First-principles data

## the reaction Ti(CH3)(NH3)Cp2* → Ti(CH3)Cp2* + NH3* on N/Ti-terminated TiN(100)
r2SCAN+rVV10//rev-vdW-DF2 results
remark: this method puts whole depositions too far uphill
Δ_rE for separately adsorbed species: -0.95 eV

## Al₄Sb₃As [#215], Sn on the Al site, alloy with ordered site occupancies
r2SCAN+rVV10 results
Q_Bader(Sn), q = +1: 0.51 e

## gaseous IrO2(OH)2, name: dihydroxodioxoiridium
G0W0@ωB97X-D3(BJ)//ωB97X-D3(BJ) results
remark: not checked against measurements
ionisation energy of occupied level 1, counted from the highest, degenerate levels grouped: 9.5 eV
ionisation energy of occupied level 2, counted from the highest, degenerate levels grouped: 10.7 eV
ionisation energy of occupied level 3, counted from the highest, degenerate levels grouped: 10.9 eV
ionisation energy of occupied level 4, counted from the highest, degenerate levels grouped: 12.1 eV
ionisation energy of occupied level 5, counted from the highest, degenerate levels grouped: 12.5 eV
ionisation energy of occupied level 6, counted from the highest, degenerate levels grouped: 13.1 eV

## β-Si3N4 [P63/m], Mg on Si's site next to Si on N's site, charge 0, spin 1/2, on the N site with 3 Si at a mean 1.73 Å, about Cs symmetry, nucleus: N with 3 Si at 1.72 to 1.76 Å, 1.76 Å from the atom with the most spin, mean of 2 alike
HSE06 results
smallest-magnitude principal value of the ¹⁴N hyperfine tensor: 15.2 MHz
¹⁴N HFC principal value A_ii (second largest in magnitude): 15.4 MHz
¹⁴N HFC tensor principal value of greatest magnitude: 22.3 MHz
core contribution to A_iso(¹⁴N): -1.91 MHz

## (2×1)-reconstructed Si₀.₅Ge₀.₅(100) surface with each dimer atom capped by a single H, band of the antisymmetric N-C stretch of CH3 bonded to N (3 modes per cell) at the reacting site after the step Si-H* + Hf(NMe2)4 → Si-Hf(NMe2)3* + HNMe2, cell covering 1.2 square nanometres
PBEsol results
remark: one random arrangement of the alloy; the product may have lower forms
intensity-weighted centroid of the harmonic frequencies: 1181 cm-1

## amorphous hydrogenated silicon carbide (a-SiC:H) containing 42 at.% hydrogen (Si₄₀C₄₄H₆₀ model), reaction Si-Si + HBr → Si-Br + H-Si of one molecule with one Si-Si bond, at one 2.39 Å bond picked for a low transition state, for a low product and as typical, with the attacked Si bonded to 2 C and 2 Si, and the leaving Si to 1 H, 2 C and 1 Si at angles of 98°, 116° and 116° to the bond
PBE0-D3(BJ) on r2SCAN+rVV10 geometries results
remark: the glass is a bond-switching model
theoretical Γ-point band gap of the cell before the molecule is introduced: 4.35 eV
theoretical cell bandgap at the Γ point with the molecule adjacent, prior to reaction: 4.24 eV
theoretical E_g(Γ) at the transition state: 3.97 eV
theoretical zone-center band gap of the reacted supercell: 4.35 eV

## bare CoSi2(111), ending in a Si-Co-Si trilayer, ordered monolayer of the carboxylic acid C13H26O2 (R-COOH → RCOO* + ½ H2, R = dodecyl), Γ = 4.1 molecules nm⁻², 2/cell
rev-vdW-DF2 results
remark: this kind of calculation missed its lab check; such changes were mostly too negative
work function change upon coating: -2.59 eV

## monoclinic hafnium(IV) oxide, Ti on the Hf site next to F on the O site, charge state 0, total spin 1/2, O site with CN = 3 (avg. O–Hf 2.08 Å), point group ≈ C1
HSE06 results
total fluorine spin population: 0.02 electrons
total hafnium spin population: 0.01 electrons
total oxygen spin population: 0.06 electrons
total titanium spin population: 0.91 electrons